Calculated properties

| compound | space group | case | functional | remark | defect formation energy [eV] |
|---|---|---|---|---|---|
| Ti<sub>8</sub>C<sub>4</sub>N<sub>3</sub>O | R-3m | neutral O<sub>i</sub>, relative to the pure elements, supercell of 32 atoms | OFR2 | doubtful: it includes the strain energy of another functional's geometry | 1.75 |
| La<sub>5</sub>As<sub>4</sub>Bi | R-3m | neutral V<sub>La</sub> (site 2 of 3), relative to the pure elements, supercell of 40 atoms | GGA-PBEsol | - | 5.51 |
| RbTlC2O6 | R-3 | neutral H interstitial, 30-atom cell, from the pure elements | r²SCAN | - | 0.10 |
| NbVB | I4/mmm | neutral Nb vacancy, 30-atom cell, from the pure elements | vdW-DF3-opt1 | doubtful: it includes the strain energy of another functional's geometry | 5.85 |
| SrLaTi<sub>2</sub>O<sub>6</sub> | Pmn2<sub>1</sub> | neutral La<sub>Sr</sub>, relative to the pure elements, supercell of 40 atoms | vdW-DF | doubtful: it includes the strain energy of another functional's geometry | 0.10 |
| Ta<sub>2</sub>W<sub>2</sub>S<sub>7</sub>Te | P1 | neutral V<sub>W</sub> (5-fold site), relative to the pure elements, supercell of 24 atoms | r²SCAN+D3(BJ) | - | 3.56 |
| YSc<sub>4</sub>AlN<sub>6</sub> | Cm | neutral V<sub>Sc</sub> (site 4 of 4), relative to the pure elements, supercell of 24 atoms | r²SCAN | - | 10.43 |
| Ir<sub>3</sub>RhAl<sub>6</sub> | P3m1 | neutral V<sub>Ir</sub> (site 2 of 3), relative to the pure elements, supercell of 30 atoms | GGA-PBEsol | - | 1.69 |
| Ti<sub>5</sub>NbRu<sub>6</sub> | Immm | neutral V<sub>Ti</sub> (site 2 of 3), relative to the pure elements, supercell of 24 atoms | r²SCAN+D3(BJ) | - | 3.66 |
| La<sub>3</sub>GeSe<sub>2</sub> | Immm | neutral Se<sub>i</sub>, relative to the pure elements, supercell of 30 atoms | GGA-PBEsol | - | 0.35 |
| TiW<sub>7</sub> | P4/mmm | neutral V<sub>Ti</sub>, 32-atom cell, Ti-rich growth conditions | GGA-PBEsol | - | 4.60 |
| Mg<sub>2</sub>Zn<sub>4</sub>S<sub>3</sub>Se<sub>3</sub> | Pm | neutral Zn<sub>i</sub>, relative to the pure elements, supercell of 24 atoms | r²SCAN | - | 3.03 |
| Zr<sub>8</sub>C<sub>4</sub>O<sub>3</sub> | C2/m | neutral V<sub>C</sub> (site 1 of 3), relative to the pure elements, supercell of 30 atoms | GGA-PBEsol | - | 3.15 |
| Cd2ZnS3 | Pmn21 | neutral S interstitial, 24-atom cell, from the pure elements | PET-OMat-S+D3(BJ) (machine-learned potential) | - | 1.43 |
| Sc<sub>7</sub>Hf<sub>2</sub> | P-31m | neutral V<sub>Sc</sub> (next to 6 Hf and 6 Sc), 27-atom cell, Sc-rich growth conditions | GGA-PBEsol | - | 2.21 |
| MgZn<sub>2</sub>O<sub>3</sub> | Pm | neutral V<sub>Mg</sub> (site 2 of 2), relative to the pure elements, supercell of 24 atoms | MACE-MPA-0+D3(BJ) (machine-learned potential) | - | 7.71 |